compound  symmetry  case  method  remark  result
K2CsBr3  Immm, No. 71  -  PET-OMat-S (machine-learned potential)  -  shear modulus (Hill average) 6.11 GPa; Young's modulus (Hill average) 15.68 GPa; Poisson's ratio (Hill average) 0.283; longitudinal speed of sound in a polycrystal 2.613 km/s; transverse speed of sound in a polycrystal 1.438 km/s; elastic Debye temperature 137.0 K
α-Pd3Nb  -  cadmium atom occupying a niobium lattice site, dopant: Cd, 20%  DFT-HSE06  -  density of states within about 0.4 eV of the Fermi level 0.365 states/eV per atom
TaNa2CsS4  I-42m, No. 121  -  mTASK  doubtful  hole mass (harmonic mean over directions) 2.284 m_e
(100)-oriented ZnAgMg2Ba surface  I4mm, No. 107  6.8 Å thick film  MS0  doubtful  density of states within about 0.2 eV of the Fermi level 0.752 states/eV per atom
Ga5RuSc  P4/mmm, No. 123  lutetium atom occupying a scandium lattice site, substituted fraction x = 1/4  DFT-r2SCAN  -  lattice constant a 4.221 Å; lattice constant c 6.685 Å; mean distance from the doped site to its 14 nearest neighbours 3.006 Å; change in volume per atom 0.885 %
Ca2AsH  Cmcm  Sc substituting for Ca (12-fold site), 1 in 16  DFT-r2SCAN  -  lattice constant a 4.094 Å; lattice constant b 12.52 Å; lattice constant c 6.481 Å; mean distance from the doped site to its 2 nearest neighbours 2.040 Å; change in volume per atom -1.592 %
RhYPO  P4/nmm, No. 129  -  r2SCAN+rVV10  -  density of states within about 0.2 eV of the Fermi level 0.483 states/eV per atom
Ta2VN3  R32  -  DFT (LDA)  -  transverse speed of sound in a polycrystal 4.504 km/s; elastic Debye temperature 694.4 K
HfP2O6Cl2  P-3m1, No. 164  -  SCAN+rVV10  -  calculated band gap 5.19 eV
Sc3SnO  P4/mbm  (101) surface, 12.7 Å film  BEEF-vdW  -  work function 3.20 eV
CrW  -  (001) film, approx. thickness 12 Å, V instead of the outermost W  DFT (LDA)  -  density of states within about 0.2 eV of the Fermi level 1.126 states/eV per atom; spin polarisation near the Fermi level 17.65 %; largest spin moment on one atom 1.015 μB
BeRb4P2  R-3m, No. 166  -  mBEEF  doubtful: it includes the strain energy of another functional's geometry  formation energy -0.48 eV per atom
(10-10)-oriented Al2Ti surface  P63/mmc, No. 194  8.8 Å thick film  DFT-r2SCAN  -  work function 4.09 eV
Y3Au2Al  P4/mmm  -  DFT-r2SCAN  -  density of states within about 0.4 eV of the Fermi level 0.523 states/eV per atom; shear modulus (Hill average) 35.57 GPa; Young's modulus (Hill average) 93.27 GPa; elastic constant C11 119.5 GPa; elastic constant C12 62.28 GPa; elastic constant C13 65.11 GPa
Bi2Si3O9  P63/m, No. 176  titanium atom occupying a bismuth lattice site, substituted fraction x = 1/4  DFT-PBEsol  doubtful  calculated widest gap near the Fermi level 2.666 eV
hexagonal perovskite Nb4Ba5O15  -  scandium atom occupying a niobium lattice site (3-fold site), substituted fraction x = 1/4  DFT (LDA)  doubtful: it includes the strain energy of another functional's geometry  substitution energy 3.85 eV
Cs2Te3  Immm  (100) surface, 4.4 Å film  DFT-r2SCAN  -  calculated band gap 1.24 eV
NbTaCN  P3m1, No. 156  fluorine atom occupying a nitrogen lattice site, dopant: F, 11.1%  DFT-r2SCAN  -  lattice constant a 3.000 Å; lattice constant c 5.775 Å; mean distance from the doped site to its 6 nearest neighbours 2.349 Å; change in volume per atom 0.789 %
AuCa  Cmcm, No. 63  neutral gold monovacancy, cell size N_atoms = 24  r2SCAN+D3(BJ)-ATM+SOC  -  density of states within about 0.4 eV of the Fermi level 0.526 states/eV per atom
(10-10)-oriented Au2YMg surface  P63/mmc, No. 194  8.0 Å thick film  r2SCAN+SOC  doubtful: it includes the strain energy of another functional's geometry  surface energy 1.49 J/m²
TaHfSe2Te2  P2/m, No. 10  sheet, 3 layers thick  DFT (LDA)  -  calculated band gap 0.00 eV
(100)-oriented Cu2LuSi2 surface  I4/mmm, No. 139  7.7 Å thick film  HSEsol+SOC  doubtful: it includes the strain energy of another functional's geometry  surface energy 1.96 J/m²
InAgNi4  F-43m, No. 216  -  DFT-HSE06  not the ground state; doubtful  density of states within about 0.4 eV of the Fermi level 0.631 states/eV per atom
La2MoO6  P21/c  Cr substituting for Mo, 1 in 4  WC  doubtful: it includes the strain energy of another functional's geometry  substitution energy 1.82 eV